Computed values

## cinnabar-type mercury(II) oxide, -0.75% equibiaxial strain in (10-10)
rev-vdW-DF2 results
calculated smallest valence-to-conduction band gap at the same k-point: 1.198 eV

## Li2CaGeSe4 (space group I-42m)
evGW@r2SCAN results
calculated smallest valence-to-conduction band gap at the same k-point: 3.006 eV

## InGa2TeSe2 (space group P3m1), 1 GPa
DFT (LDA) results
remark: doubtful: the gap is so narrow that the bands may be crossed or inverted
calculated smallest valence-to-conduction band gap at the same k-point: 0.082 eV

## W2MoSe4Te2 (space group P3m1), +0.75% equibiaxial strain in (0001)
HSE06+D3 results
calculated smallest valence-to-conduction band gap at the same k-point: 1.284 eV
harmonic average of the effective mass of holes over crystal directions: 0.806 m_e
total energy per atom referenced to zero strain: 1.577 meV per atom
direction-averaged in-plane stress σip (positive for tension): 1.576 GPa

## Li2BaSiO4 (space group I-42m), +2% biaxial strain in the (100) plane, other dimensions held
r2SCAN+rVV10 results
calculated smallest valence-to-conduction band gap at the same k-point: 5.218 eV

## Pb3CdTe4 (space group R-3m)
GW (G0W0@r2SCAN) results
calculated smallest valence-to-conduction band gap at the same k-point: 1.238 eV

## β-gallium(II) sulfide
rev-vdW-DF2 results
calculated smallest valence-to-conduction band gap at the same k-point: 1.444 eV
measured: smallest direct gap 2.8 eV (298 K, approximate one-photon absorption edge)

## CsHSe (space group P2_1/m)
DFT-PBEsol results
calculated smallest valence-to-conduction band gap at the same k-point: 2.606 eV

## Cs2PdBi2 (space group Cmcm)
hybrid DFT (HSE06) results
calculated smallest valence-to-conduction band gap at the same k-point: 1.298 eV

## GeSb4S7 (space group P-3m1), -0.75% biaxial strain in the (0001) plane
hybrid DFT (HSE06) results
calculated smallest valence-to-conduction band gap at the same k-point: 0.779 eV
harmonic average of the effective mass of holes over crystal directions: 0.481 m_e

## C28H26N4S4 (space group P-1), 4.5 GPa
ωB97X results
calculated smallest valence-to-conduction band gap at the same k-point: 4.546 eV

## SnZn5Te6 (space group P3m1)
DFT-PBEsol results
calculated smallest valence-to-conduction band gap at the same k-point: 0.925 eV

## TiSn2S4Se2 (space group C2/m)
hybrid DFT (HSE06) results
calculated smallest valence-to-conduction band gap at the same k-point: 1.308 eV

## C8H7SbTe2 (space group P21), -1.5% biaxial strain in the (001) plane
HSE06+D3(BJ) results
calculated smallest valence-to-conduction band gap at the same k-point: 1.108 eV

## CdBiO2F (space group P21/m)
HSE06+D3 results
calculated smallest valence-to-conduction band gap at the same k-point: 3.976 eV

## MgZrO3 (space group R-3c)
LAK results
calculated smallest valence-to-conduction band gap at the same k-point: 4.908 eV